First-principles data

Ga3Ni5Si2 in Cmcm; r2SCAN; permittivity at 633 nm (ε1) -0.33; permittivity at 633 nm (ε2) 12
MoWB2 in I-4m2; r2SCAN; permittivity at 633 nm (ε1) -2.6; permittivity at 633 nm (ε2) 31